First-principles data

| crystal | case | method | remark | result |
|---|---|---|---|---|
| bare Al(111) | surface Al atom (bonded to 8 Al, and to O of the adsorbate; level with the adsorbate-free surface's top heavy atom; one of 2 alike) beside the adsorbed product of the step MoO2Cl2 → MoOCl2* + O*, coverage 0.91 per nm² | r2SCAN on r2SCAN+rVV10 geometries | the product may have lower forms | Al Bader charge (ground state) 0.69 e; QTAIM charge of Al in the presence of the core hole, including the hole's charge -0.56 e |
| Si(100)-(2×1) surface with every surface dimer terminated by one H per atom | etch step (*Si)2(*SiH)Si(OH) + H2O2(g) → (*Si)2Si(OH)2 + *SiH(OH) (H2O2 breaking the Si-Si dimer bond), 1.18 nm² slab cell | ωB97M-V//r2SCAN+rVV10 | not checked against measurements | adsorption energy E_ads prior to reaction, with negative values for exothermic adsorption -0.38 eV; energy of reaction, separated reactants to product -5.68 eV |
| amorphous oxide with a metal composition of In:Ga:Zn = 2:1:3 | O atom (bonded to 1 In and 3 Zn at 1.99 to 2.17 Å), no defects, quench #2 | r2SCAN with semicore states | such values missed their lab check; a learned potential made the glass | nuclear quadrupole coupling constant C_Q of ¹⁷O 3.15 MHz |
| second intermediate in the aqueous cleavage of the Si-N bond of SiF3-N(SiH3)2 (a cluster model of silicon nitride) by F⁻ | 3 further explicit waters, etchant at 1 mol/L, associative path; at this point: adduct | ωB97M-V/SMD//B3LYP-D4 | - | Wiberg index of the scissile Si–N bond to the leaving group 0.60; IAO-derived charge of the silicon center 1.94 e; intrinsic atomic orbital (IAO) charge of the departing nitrogen -1.33 e; new-bond Si–O Wiberg index 0.35 |
| amorphous Al2O3 with 7.2 OH per nm² | intact adsorbed SiMe3(OEt), coverage 0.90 per nm² | r2SCAN on r2SCAN+rVV10 geometries | one small patch, and a learned potential made the glass; the surface is metastable, as it has a lower form | E_vac(with adsorbate) − E_vac(without adsorbate) -0.75 eV |
| AlN | N interstitial complexed with Si replacing Al, charge 0, atom: N with 1 N at 1.47 Å, 1 Si at 1.65 Å and 3 Al at 2.02 to 2.15 Å, part of the defect | r2SCAN ΔSCF | such values missed their lab check | N 1s core-electron binding energy shift (ΔCEBE) relative to the pristine lattice 0.65 eV; N 1s initial-state CLS vs. defect-free bulk 0.53 eV; final-state relaxation contribution to the N 1s BE shift from the perfect-lattice value 0.12 eV |
| α-cristobalite SiO2(101) with 4.9 F per nm² | ligand transfer F* + AlCl3 → Cl* + AlFCl2, which hands Cl to a top Si atom (originally bonded to 3 O and 1 F), 1.63 nm² cell | HSE06-D3(BJ)//r2SCAN+rVV10 | not checked against measurements | adsorption energy E_ads prior to reaction, with negative values for exothermic adsorption -0.74 eV; reaction energy from the separated reactants to the separated products 0.26 eV; energy of the adsorbed product state with respect to the separated reactants -0.55 eV; desorption energy of the volatile product 0.81 eV |
| gas-phase unimolecular decomposition of the CF3SH cation to CF3S + H⁺ | parent molecule: trifluoromethanethiol | ωB97M-V//ωB97X-D3(BJ) | not checked against measurements | dissociation energy at 0 K 6.67 eV |
| reaction Ru(CH3CH)Cp(CO)2* → RuCp(CO)2* + CH3CH* on Ru(10-15) | - | r2SCAN+rVV10//rev-vdW-DF2 | this method puts whole depositions too far uphill | energy of reaction with all species adsorbed separately -1.44 eV |
| gas-phase dissociative ionization e⁻ + Mo(NtBu)(NH2)2 → Mo(NtBu)(NH2)⁺ + NH2 + 2 e⁻ | - | r2SCAN-D4//ωB97X-D3(BJ) | not checked against measurements; a ground state's spin is unsure | thermodynamic threshold energy at 0 K 9.68 eV |
| non-crystalline Na2Si2O5 | reaction Na-O + H2O → Na-OH + H-O of one molecule with one Na-O bond, single typical site, bond length 2.23 Å, first shell of target Na: 5 O, of leaving O: 1 Si and 3 Na, angles to the bond at O: 97°, 97°, 134° | PBE0-D3(BJ) on r2SCAN+rVV10 geometries | barely checked against measurements; a learned potential made the glass; other bonds change too; probably about 0.2 eV too low, to judge by coupled cluster on molecules; the search is unsure in glasses with a metal; the attacked bond doesn't fully break | ETS (vs. free gas + empty glass) 0.72 eV |
| the reaction BC* → B* + C* on Si-terminated IrSi(011) (axes b < a < c) | - | optB88-vdW//rev-vdW-DF2 | the same calculation in rev-vdW-DF2 missed its lab check; the surface itself rearranges | forward activation barrier from the adsorbed reactant 1.76 eV |